Calculated properties

Task: estimate the rev-vdW-DF2//r2SCAN+rVV10 result for the reaction H2Se(g) → SeH* + H* (dissociative adsorption) at neighbouring atoms of two dimers in one row (bare Ge and bare Ge) on clean Ge(001)-2×1 (2.56 nm² cell) (remark: not checked against measurements).
Answer: adsorption energy before reaction (negative if bound) -0.74 eV and reaction energy from separated reactants to product -1.39 eV

Task: estimate the RPBE-D3//r2SCAN+rVV10 result for Hf(NEtMe)4 adsorbed on fluorinated β-Ga2O3(010), with 2.9 terminal F and 8.7 bridging F per nm² (molecular adsorption, coverage 0.49 nm⁻²) (remark: not checked against measurements; the surface is metastable, as it has a lower form; a bond of the surface opens).
Answer: Ead (negative values indicate attraction to the surface) -2.89 eV

Task: estimate the HSE06 result for a nearest-neighbor Cu_i–Ca_Hf pair in monoclinic HfO2 (space group P21/c) (charge 0, spin 1/2, about C1 symmetry, nucleus: Ca with 7 O at 2.19 to 2.40 Å and 1 Cu at 2.52 Å, part of the defect, 2.52 Å from the atom with the most spin).
Answer: calcium-43 NQCC 1.25 MHz, η_EFG 0.41, Voronoi spin population of the atom -0.003 electrons, net s-electron spin within the atom's projector augmented-wave sphere -0.001 electrons and integrated d spin density inside the atomic PAW sphere -0.002 electrons

Task: estimate the r2SCAN+rVV10 result for the reaction O-Pd(acac)* + H2 → O-PdH* + Hacac (co-reactant's ligand exchange; following O-H* + Pd(acac)2 → O-Pd(acac)* + Hacac; the grafted Pd is bonded to one O and one OH of the surface) on α-cristobalite SiO2(101) with 4.9 single silanols per nm² (1.63 nm² cell) (remark: this method missed its lab check on barriers).
Answer: energy barrier relative to the adsorbed reactants 1.11 eV, saddle-point energy relative to the reactant asymptote 1.02 eV, activation barrier for the reverse reaction, starting from the adsorbed products 0.85 eV and maximum rise in energy from any state to a later one on the full reaction and desorption profile 1.30 eV

Q: What does r2SCAN+rVV10 give for a surface O atom (bonded to H and Zr, and to Cl of the adsorbate; 0.9 Å above the adsorbate-free surface's top heavy atom) beside intact adsorbed Cl2 on OH-terminated m-ZrO2(-111) (4.5 bridging OH nm⁻²) (coverage = 0.75/nm2) (remark: at best metastable, as a reacted form is lower; a bond of the surface opens)?
A: The O-H bond distance is 0.97 Å, the O-Zr bond distance is 2.28 Å and the length of the O-Cl bond to the adsorbed species is 1.97 Å.

Q: What does r2SCAN+rVV10 give for the band of the N-C stretch of CH3 bonded to N (mixed with the C-C stretch of CH3 bonded to C; N-C stretch of CH2 bonded to C and N; 2 modes per cell) at the reacting site after the step N-H* + Hf(NEtMe)4 → N-Hf(NEtMe)3* + HNEtMe on (2×1)-reconstructed Si(100) surface with each dimer capped by one NH2 and one H and all NH2 on the same side of the row (computational cell 1.2 nm² in area) (remark: the product may have lower forms)?
A: The intensity-weighted mean harmonic frequency is 997 cm^-1.

Task: estimate the r2SCAN result for an In atom (bonded to 5 O; 3.53 Å from the defect) at an O vacancy holding one H (charge +1; as H on metal; the missing O was bonded to 1 In and 3 Zn; nearest metals Zn at 1.9 Å, Zn at 2.0 Å, In at 2.3 Å, Zn at 2.6 Å and Zn at 3.4 Å) in amorphous oxide of In and Zn in the atomic ratio 1:2 (remark: not checked against measurements; a learned potential made the glass; without the cell's charged background, about 0.2 eV higher per unit of positive charge; with the core hole its sign may differ).
Answer: In 1s binding energy shift in the initial-state approximation, relative to the In mean in the pristine film 0.19 eV and initial-state In 1s core-level binding energy shift relative to the same atom in the defect-free structure 0.11 eV

Task: estimate the r2SCAN+rVV10 result for a free-standing (001) slab of polar orthorhombic (Pca21) ZrO2 with 6 cation layers (polar c axis, 1×2 cell, 2 OH⁻ on the P+ face, 2 H⁺ on the P− face and 1 Hf_Zr per 53 Å², Hf in the P− surface cation layer) (remark: not checked against measurements).
Answer: mean Hf ECoN 5.7, average Hf bond length 2.084 Å, average Bader charge on the hafnium atoms 2.62 e and average change in host bond vectors far from the dopant sites 0.00 Å

Q: What does rev-vdW-DF2 give for SiH3CH3 adsorbed on the Ru/Si-terminated (110) facet of RuSi with CsCl-type structure at an O precoverage of 13.4 per nm² (slab area 0.97 × 10⁻¹⁴ cm² per cell) (remark: this method missed its lab check on clean surfaces; the surface itself rearranges; the layer rearranges into a lower form than its reference; it may split as it lands; may include a further rebuilding of the surface; it binds differently on the clean surface)?
A: The ΔΔE_ads vs. clean surface (positive = weaker binding) is 1.36 eV.

Q: What does r2SCAN give for Ni on In's site in bixbyite In2O3 (space group Ia-3) (S6-symmetric In site, charge -1, 2 unpaired electrons)?
A: The d(Ni–O) for the 6 closest O atoms is 2.14 Å and the Ni–O stretching force constant for the 6 nearest O neighbors is 1.0 eV/Å².

Task: estimate the r2SCAN result for O on N's site in wurtzite AlN (space group P63mc) (net spin 1 μB at charge 0 and 0 μB at charge -1) (remark: one charge is never the lowest (negative U); such values missed their lab check).
Answer: E(q = 0, Req of q = -1) − E(q = 0, Req of q = 0) 1.53 eV

Q: What does PBEsol give for a Sb_i center in rhombohedral LaAlO3 (in the lowest-energy configuration along its migration path) (remark: rough, as the host's stress is far from linear; a rival form or path lies close; not checked against measurements)?
A: The relaxation volume for q = +3, EF at the VBM is 33.2 Å³ and the relaxation volume (charge state +3, electron reservoir at the CBM) is 29.7 Å³.

Q: What does r2SCAN ΔSCF on r2SCAN+rVV10 geometries give for a C atom (in C8H20N2OTa; bonded to N and 3 C) of the adsorbed product of the step O-Ta(NtBu)(NEt2)2* + H2O → O-Ta(NtBu)(NEt2)(OH)* + HNEt2 (earlier: Ta(NtBu)(NEt2)3 binds at O-H and loses NEt2 as HNEt2) on non-crystalline InGaZnO4 carrying 6.9 OH per nm² of surface (coverage = 0.86/nm2) (remark: not checked against measurements; one small patch, and a learned potential made the glass; the surface is metastable, as it has a lower form; the product may have lower forms)?
A: The core-level C 1s binding-energy shift (relative to C bonded to N and 3 C in gaseous Ta(NtBu)(NEt2)3) is -0.78 eV, the initial-state part of the C 1s shift (relative to C bonded to N and 3 C in gaseous Ta(NtBu)(NEt2)3) is -0.02 eV and the final-state (screening) part of the C 1s shift (relative to C bonded to N and 3 C in gaseous Ta(NtBu)(NEt2)3) is -0.76 eV.

Q: What does transition-state theory with Eckart tunneling on PBE0-D3(BJ)//ωB97X-D3(BJ) give for the gas-phase protolysis WOCl4 + CH3CH(CH3)OH → WO(CH3CH(CH3)O)Cl3 + HCl (remark: the same calculation in ωB97M-V missed its lab check on rates; overstated, as the saddle lies below the reactants)?
A: The log10(k∞/cm³ molecule⁻¹ s⁻¹) at 100 °C is -13.5, the log10(k∞/cm³ molecule⁻¹ s⁻¹) at 200 °C is -13.9, the log10(k∞/cm³ molecule⁻¹ s⁻¹) at 300 °C is -14.1 and the log10(k∞/cm³ molecule⁻¹ s⁻¹) at 400 °C is -14.2.

Q: What does harmonic transition-state theory on RPBE//rev-vdW-DF2 give for the reaction AlH(EtCp)* → AlH* + (EtCp)* on Al-terminated NiAl(100) (remark: the barrier may be far too high, as the path may not begin at the reactant's lowest pose; no saddle, as the path falls straight to the products)?
A: The 300 °C reverse rate constant per site at unit coverages, log10(k/s⁻¹) is -1.4.

Q: What does r2SCAN give for C diffusion along the Σ11 (113)[1-10] symmetric tilt grain boundary in bcc Mo (remark: this method missed its lab check)?
A: The energy barrier for interstitial carbon migration parallel to [1-10] is 1.90 eV and the energy barrier for interstitial carbon migration parallel to [33-2] is 4.31 eV.

Q: What does ωB97M-V/SMD//B3LYP-D4 give for the second transition state in the aqueous acid hydrolysis of the Si-O bond of SiH(GeH3)2-OH (a cluster model of SiGe) by H3O⁺ (3 further explicit waters, etchant at 1 mol/L, associative path; at this point: Si-O breaks and H transfer)?
A: The Si–O(leaving group) Wiberg bond index is 0.18, the central Si atomic charge (IAO) is 0.68 e and the IAO charge q(O) of the leaving atom is -0.74 e.

Q: What does PBE0-D3(BJ) on r2SCAN+rVV10 geometries give for the reaction Si-O + HCl → Si-Cl + H-O of one molecule with one Si-O bond in Si30B8O72 model of borosilicate glass with four B for every 15 Si (for one representative 1.61 Å Si–O bond, attacked Si coordinated by 4 O, leaving O by 2 Si, Si–O–Si angle 144°) (remark: not checked against measurements; the glass is a bond-switching model)?
A: The ΔE(free molecule + empty glass → pre-reaction complex) is -0.40 eV.

Q: What does RPBE//rev-vdW-DF2 give for CO adsorbed on the Si-terminated NiSi2(111) surface pre-covered by 15.6 Ni nm⁻² (slab area 1.15 × 10⁻¹⁴ cm² per cell) (remark: the same calculation in rev-vdW-DF2 missed its lab check on clean surfaces)?
A: The adsorption energy, with more negative values meaning stronger binding is -1.29 eV and the ΔΔE_ads vs. clean surface (positive = weaker binding) is -1.33 eV.

Q: What does r2SCAN+rVV10 give for the band of the skeletal bend at C bonded to three C and Pt (the higher in wavenumber of 2 such; 2 modes per cell) at the reacting site after the step Pt(MeCp)Me3 → C9H15Pt* + H* (Pt(MeCp)Me3 dissociates at a C-H bond of the ring's methyl) on Ir(111) with 0.25 ML of O in fcc hollows, (2×2) (computational cell 1.0 nm² in area) (remark: the product may have lower forms)?
A: The fraction of the band's vibrational character from the assigned motion is 50 %.

Q: What does transition-state theory on RPBE with r2SCAN+rVV10's prefactor give for a silicon adatom on copper (110) (remark: the same calculation in r2SCAN+rVV10 missed its lab check on barriers)?
A: The single-path hopping rate in the most favourable direction at 25 °C is 2.1e+07 s⁻¹, the single-path hopping rate in the most favourable direction at 100 °C is 2.4e+08 s⁻¹, the single-path hopping rate in the most favourable direction at 250 °C is 4e+09 s⁻¹ and the single-path hopping rate in the most favourable direction at 400 °C is 1.9e+10 s⁻¹.

Task: estimate the PBEsol result for a Fe_i center in alpha-Al2O3 (neutral defect with 2 unpaired electrons).
Answer: smallest eigenvalue of the on-site force-constant matrix of Fe 6.3 eV/Å², on-site force constant of Fe along the intermediate principal axis 6.3 eV/Å² and Fe self-force constant along the stiffest principal axis 23.8 eV/Å²

Task: estimate the r2SCAN+rVV10 result for the reaction Si-OH + HBr → Si-Br + H2O of one molecule with one Si-OH bond in amorphous SiO2 with one OH group to six Si (modelled as Si36O75H6) (at one 1.61 Å bond picked as typical, with the attacked Si bonded to 4 O, and the leaving O to 1 H and 1 Si at an angle of 121° to the bond) (remark: barely checked against measurements; the glass is a bond-switching model; probably about 0.2 eV too low, to judge by coupled cluster on molecules; the highest of 2 saddles; a higher saddle may lie on the way).
Answer: Ea (from the molecule's lowest state next to the bond) 1.41 eV

Q: What does r2SCAN ΔSCF give for an added Y atom (bonded to 6 O at 2.16 to 2.33 Å and 1 Mo at 3.56 Å; 3.0 Å into the monoclinic HfO2(010) from the electrode's outer plane) at Y on Hf's site (3.0 Å into the monoclinic HfO2(010) from the electrode's outer plane) in a stack of Mo(110)/m-HfO2(010)/Mo(110) stack with 5.6 extra O atoms per nm² (remark: atoms' shifts narrowly missed their lab check; one small model of the interface; atoms move off their sites; the oxide's binding energies are probably too high)?
A: The Y 3d core-level shift relative to the free YF3 molecule (solid BE from EF, molecular BE from E_vac) is -8.79 eV.

Task: estimate the PBEsol with a finer k-mesh on r2SCAN+rVV10 geometries result for a wurtzite Al0.67Sc0.33N(0001) film sandwiched between Ti-terminated TiN(111) electrodes under short-circuit conditions (8 cation planes thick, ordered alloy with zigzag chains of the rarer cation, rock-salt TiN strained to fit the film, single domain, with In in place of all the outermost cations at its top interface, at the top electrode) (remark: the same calculation in r2SCAN+rVV10 missed its lab check; the electrode is strained by up to 5.6%; an interface reacted; includes any change in the interface's bonding).
Answer: electron barrier change ΔΦn upon polarization switching (away from the electrode minus toward it) 0.74 eV

Task: estimate the DD-RSH-CAM result for a P_Al center in cubic ordered AlSb0.75As0.25 (space group P-43m) (ordered alloy) (remark: spin-orbit coupling matters here, and is left out).
Answer: double donor level (2+/+) above Ev 0.31 eV, double donor level (2+/+) below Ec 1.16 eV, donor level (+/0) above Ev 0.66 eV and donor level (+/0) below Ec 0.81 eV

Task: estimate the PBEsol ΔSCF on r2SCAN+rVV10 geometries result for a C atom (bonded to H and 2 C, and to Ru of the surface; one of 4 alike) of intact adsorbed CpH on bare Ru(0001) (coverage 0.99 per nm²) (remark: its lab check passed, but had no case like this).
Answer: EB(C 1s) (EF = 0, calibrated to one experimental line) 284.12 eV

Q: What does r2SCAN ΔSCF on r2SCAN+rVV10 geometries give for a C atom (in C6H16N2Zr; bonded to 3 H and C; one of 2 alike) of the adsorbed product of the step O-H* + O-Zr(NEtMe)3* → (O)2Zr(NEtMe)2* + HNEtMe (earlier: Zr(NEtMe)4 binds at O-H and loses NEtMe as HNEtMe) on hydroxylated hexagonal La2O3(0001) surface at a coverage of 10.0 OH nm⁻² (coverage = 0.83/nm2) (remark: its lab check passed, but had no case like this; one of several forms of this termination; the surface is metastable, as it has a lower form; the product may have lower forms; a little less sure, as it converged slowly)?
A: The C 1s core ionization energy (relative to the vacuum level of the surface with no adsorbate, calibrated using one experimental peak) is 288.56 eV.

Task: estimate the r2SCAN+rVV10//rev-vdW-DF2 result for the reaction Cu(dmap)2* → Cu(dmap)* + dmap* on Al-terminated θ-CuAl2(001) (dmap: 1-dimethylamino-2-propoxide) (remark: this method puts whole depositions too far uphill; a bond is so stretched that an adsorbate may be little more than its pieces).
Answer: surface reaction energy ΔE, each adsorbate in its own cell -1.18 eV

Q: What does HSE06-D3(BJ)//r2SCAN+rVV10 give for the reaction Ti* + 4 F* + 3 Ga(NMe2)3(g) → Ti vacancy + TiF(NMe2)3(g) + 3 GaF(NMe2)2(g) at a top Ti atom (originally bonded to 4 O and 2 F) on fluorinated anatase TiO2(101), with 10.3 F per nm² (1.16 nm² cell) (remark: r2SCAN+rVV10 missed its lab check on which materials etch)?
A: The overall reaction energy per atom removed is 4.24 eV.

When GaAs (F-43m) is measured, the defect level above the valence band is 0.238 eV (single crystal, for Ag, acceptor) and the defect level above the valence band is 0.239 eV (for Ag, acceptor).
Q: What does HSE06 give for an Ag_Ga center in zinc-blende GaAs (M_tot = 2 μ_B at q = 0, M_tot = 1 μ_B at q = -1)?
A: The acceptor level (0/-) above Ev is 0.31 eV and the acceptor level (0/-) below Ec is 1.04 eV.

Task: estimate the binary-encounter-Bethe (BEB) theory on G0W0 levels//ωB97X-D3(BJ) result for gaseous SiF2(NHtBu) (name: (tert-butylamido)difluorosilicon) (remark: not checked against measurements).
Answer: total electron ionization cross section at 70 eV 18.1 Å², total electron ionization cross section at 100 eV 18.1 Å², total electron ionization cross section at 200 eV 14.9 Å², total electron ionization cross section at 500 eV 8.97 Å² and total electron ionization cross section at 1000 eV 5.50 Å²